Simulation summary

## CdTe [F-43m], in compression along [110], other stresses relaxed
HSE06 on r²SCAN geometries results
remark: not checked against measurements; in r2SCAN an instability sets in before the peak
compressive strength of the perfect crystal (estimated at the strain of the r²SCAN stress peak): 14.3 GPa

## surface reaction H₂O₂* → OOH* + H* on the (111) face of rhodium at an initial methylcyclopentadienyl (MeCp) coverage of 1.9 nm⁻², periodic surface cell of 1.57 square nanometres
optB88-vdW//rev-vdW-DF2 results
remark: the same calculation in rev-vdW-DF2 missed its lab check on clean surfaces' barriers
barrier height from the adsorbed reactant to the transition state: 0.50 eV

## ordered Hf₀.₅Zr₀.₅O₂ [Pc], gold-on-hafnium substitution (Au(Hf)), μ_tot(q = -1) = 0 μB, μ_tot(q = -2) = 1 μB
DD-r²SCAN results
configuration-coordinate difference ΔQ between the q = -1 and q = -2 equilibrium geometries: 2.03 amu^½ Å
largest atom displacement on changing charge state, -1/-2: 0.17 Å

## zinc-blende InP [F-43m], N on P's site next to a vacancy of P, charge -1, C1 symmetry, local vibrational mode: the highest of 3
r2SCAN results
fraction of the mode's kinetic energy localized on the defect's N atom: 0.95
fractional contribution to the kinetic energy of the mode from one indium atom located 2.23 Å from the defect nitrogen: 0.02
angle between ⟨111⟩ and the displacement of the defect N atom: 17 deg

## one Cr adatom on Cl/Si(100)-(2×1) with Cl–Si–Si–Cl dimers
transition-state theory on r²SCAN+rVV10 results
remark: this method missed its lab check on barriers; the adatom is metastable, as it's lower once it enters or rearranges the surface; may depend on the cell and k-mesh
single-path hopping rate in the most favourable direction at 25 °C: 5.2e+08 s⁻¹
single-path hopping rate in the most favourable direction at 100 °C: 2.3e+09 s⁻¹
single-path hopping rate in the most favourable direction at 250 °C: 1.3e+10 s⁻¹
single-path hopping rate in the most favourable direction at 400 °C: 3.2e+10 s⁻¹

## the reaction SiH2Cl2* → SiH2Cl* + Cl* on Si-terminated TaSi2(10-12) precovered with 9.2 Cl per nm², 1.53 nm² cell
RPBE//rev-vdW-DF2 results
remark: the surface itself rearranges; the layer rearranges into a lower form than its reference; it may split as it lands; the layer has a lower arrangement that the search missed; counts from the reactant's rearranged layer; the top may be too high, as its layer is in a higher form than the reactant's; may include a further rebuilding of the surface; the layer is metastable; only an estimate, as no saddle converged; the reactant is unbound in this method, so this means little
barrier height from the adsorbed reactant to the transition state: 4.03 eV

## product complex of the gas-phase ligand exchange Rh(hfac)(CO)2 + AlCl3 → RhCl(CO)2 + Al(hfac)Cl2, singlet; hfac: hexafluoroacetylacetonate
PBE0-D3(BJ)//ωB97X-D3(BJ) results
remark: not checked against measurements
ΔH(298 K) relative to separated reactants: -157.5 kJ/mol

## RP-phase Sr₄Ti₃O₁₀ co-doped with 1 La at the Sr site and 1 Sc at the Ti site per 2 f.u., lowest-energy arrangement found, stress-free, space group P1, axes of the ideal Ruddlesden-Popper cell with a ≤ b
PBEsol results
remark: the same calculation in PBEsol on the r2SCAN+rVV10 structure missed its lab check; the Ruddlesden-Popper cell can't hold tilts that may lower it
high-frequency dielectric constant along a: 5.41
optical dielectric constant along the b axis: 5.46
high-frequency relative permittivity parallel to the c axis: 5.25

## HCOOH* → CHOH* + O* on Mo(110) precovered with 10.7 CO/nm², periodic surface cell of 1.12 square nanometres
optB88-vdW//rev-vdW-DF2 results
remark: the same calculation in rev-vdW-DF2 missed its lab check on clean surfaces' barriers
barrier height from the adsorbed reactant to the transition state: 0.82 eV
reverse activation energy relative to the separately adsorbed products: 1.23 eV
change in apparent activation energy relative to the clean surface, both measured from the gas phase: 1.51 eV

## amorphous InGaZnO_x (In/Ga/Zn molar ratio 3/2/1), O atom (bonded to 3 In and 1 Ga at 2.11 to 2.22 Å), undefected host, quenched structure no. 3
r²SCAN with semicore states results
remark: such values missed their lab check; a learned potential made the glass
C_Q (e²qQ/h) of ¹⁷O: 2.03 MHz

## product adduct in the gas-phase ligand-exchange reaction of In(CH₃)₃ with BBr₃ to give In(CH₃)₂Br and BBr₂CH₃, spin multiplicity 1
ωB97X-D3(BJ) results
In–C distance (bond broken in the reaction): 3.97 Å
bond order (Mayer) of the In–C bond broken on going from reactants to products: 0.00
B–Br distance (bond broken in the reaction): 2.12 Å
bond order (Mayer) of the B–Br bond broken on going from reactants to products: 0.84
In–Br distance (bond formed in the reaction): 2.69 Å
Mayer bond index of the In-Br bond that the reaction creates: 0.46

## bare rutile GeO₂(110), ordered monolayer of the amine C18H39N (R-NH2 → RNH2*, R = octadecyl)
BEEF-vdW on rev-vdW-DF2 geometries results
remark: not checked against measurements; sensitive to the slab's thickness; a small difference, which magnifies errors
ΔE_rxn per additional molecule for a coverage change from 2.80 to 3.74 nm⁻² (exothermic if negative): -1.8 eV

## hydroxylated m-ZrO₂(001) with 7.5 bridging OH/nm², band of the bend of OH bonded to two Zr (the 2nd highest in wavenumber of 3 such; 4 modes per cell) at the reacting site before the step O-H* + HfCl4 → O-HfCl3* + HCl, slab model with a cell area of 1.1 nm²
rev-vdW-DF2 results
remark: not checked against measurements
IR band intensity per simulation cell (electric field along the surface normal): 50 km/mol

## gaseous Mo(NtBu)2H2, name: bis(tert-butylimido)dihydridomolybdenum
binary-encounter-Bethe (BEB) theory on G0W0 levels//ωB97X-D3(BJ) results
remark: not checked against measurements
total cross section for ionization by electron impact at 70 eV: 33.9 Å²
total cross section for ionization by electron impact at 100 eV: 32.8 Å²
total cross section for ionization by electron impact at 200 eV: 25.9 Å²
total cross section for ionization by electron impact at 500 eV: 15.1 Å²
total cross section for ionization by electron impact at 1000 eV: 9.16 Å²

## zinc blende Ge₀.₅Si₀.₅ [F4̄3m], tungsten-on-germanium substitution (W(Ge)), ordered approximant, net defect charge -2 e, 1×10²⁶ defects/m³, e-ph scattering omitted
PBEsol (partly with r²SCAN force constants) + T-matrix and Boltzmann transport results
remark: the same calculation in r2SCAN missed its lab check on dopants that give free carriers; from a small supercell, whose images affect the defect strongly; the real, disordered material conducts heat much less well
⟨τ_ph-def⁻¹⟩ at 0.5 THz: 0.063 ns⁻¹
⟨τ_ph-def⁻¹⟩ at 1 THz: 1.2 ns⁻¹
⟨τ_ph-def⁻¹⟩ at 1.5 THz: 12 ns⁻¹
⟨τ_ph-def⁻¹⟩ at 2 THz: 180 ns⁻¹
⟨τ_ph-def⁻¹⟩ at 3 THz: 91 ns⁻¹
⟨τ_ph-def⁻¹⟩ at 4 THz: 74 ns⁻¹

## O-precovered Ru(0001) (0.25 ML, hcp sites, 2×2), N atom (in C8H20N2Si; bonded to 2 C and Si, and to Ru of the surface) of reacted SiH2(NEt2)2 (split into C8H20N2Si (on O and Ru) and 2 × H (on Ru)), surface coverage 0.57 nm⁻²
r²SCAN+rVV10 results
remark: other products may be lower
shortest N–C bond: 1.48 Å
maximum N–C bond length: 1.50 Å
length of the N–Si bond: 1.81 Å
adsorbate–substrate bond distance d(N–Ru): 2.32 Å
z coordinate relative to the highest non-hydrogen atom of the slab without adsorbate: 1.1 Å

## alpha-Al2O3 [R-3c], interstitial Co, charge +2, spin 3/2, about Ci symmetry, nucleus: Al with 6 O at 1.83 to 2.03 Å, 3.7 Å from the atom with the most spin, mean of 2 alike
r²SCAN on HSE06 geometries results
remark: the isotropic part lacks core polarization
isotropic component of the aluminum-27 hyperfine interaction: 1.28 MHz
axial part b of the aluminum-27 hyperfine interaction (A∥ = A_iso + 2b): 0.49 MHz

## β-trisilicon tetranitride, carbon–germanium defect pair (C(Si)–Ge(Si)), total magnetization (μB): 1 for q = +1, 0 for q = 0, metastable minimum for q = 0
r2SCAN results
remark: other motions may carry the capture; one vibration describes it poorly; from an extrapolated curve; such barriers missed their lab check, and real ones can be far lower
Marcus activation energy for electron capture by the defect in charge state +1: 2.48 eV

## GaN(101̄0):F,H (one F per top Ga, one H per top N) with 2.0 N nm⁻² each swapped for 3 F, in-plane supercell area: 0.99 nm2
r²SCAN+rVV10 results
remark: a rebuilt layer, which a real surface needn't reach
E_VBM − E_vac for the upper half of the slab: -8.87 eV
LUMO energy of the top half of the slab with respect to the vacuum level: -5.93 eV

## clean Cu(100) surface, Mo atom (bonded to 2 O and 2 Cl, and to Cu of the surface) of intact adsorbed MoO2Cl2, surface coverage 0.99 nm⁻²
r²SCAN ΔSCF on r²SCAN+rVV10 geometries results
remark: not checked against measurements; at best metastable, as a reacted form is lower; less sure for a transition metal in a compound
work-function-corrected Mo 3d5/2 BE shift (adsorbate-free surface Φ added) relative to Mo coordinated by 2 O and 2 Cl in gas-phase MoO₂Cl₂: -5.34 eV
ΔE_B(Mo 3d5/2), initial-state part (vs. Mo bound to 2 O and 2 Cl in gas-phase MoO₂Cl₂, adsorbate-free surface WF added): -1.27 eV
final-state (screening) part of the Mo 3d5/2 shift (relative to Mo bonded to 2 O and 2 Cl in gaseous MoO2Cl2, after adding the adsorbate-free surface's work function): -4.07 eV

## wurtzite aluminium nitride [P6₃mc], zinc interstitial (Znᵢ), zero net charge
PBEsol (partly with r²SCAN force constants) + T-matrix results
remark: not checked against measurements
lowest frequency of resonant phonon scattering, identified from phase shifts, sharp or broad: 2.6 THz

## V_O near the SiO₂/relaxed Si₀.₅Ge₀.₅(001) interface, 0.1 Å into the Si0.5Ge0.5 from interface 1, total charge 0, reaction: Si-Si + H2 → Si-H + H-Si
HSE06 results
remark: one path at one site in one model; the reactants have a lower arrangement; not checked against measurements
relative energy of the initial state (zero: separated neutral site and H₂ gas molecule): 0.74 eV

## single Ni adatom on bare W-terminated WC(0001)
r²SCAN+rVV10 results
remark: this method missed its lab check on barriers
hopping diffusion barrier E_hop along the lowest-barrier direction: 0.376 eV

## α-cristobalite SiO2(101) with 4.9 single silanols per nm², band of the bend of OH bonded to Si (the highest in wavenumber of 3 such; one mode per cell) at the reacting site after the step O-H* + Si(nPr)(OMe)3 → O-Si(OMe)3* + C3H8, 1.6 nm² cell
rev-vdW-DF2 results
remark: such values missed their lab check in r2SCAN+rVV10; the product may have lower forms
band position (harmonic approximation): 1038 cm⁻¹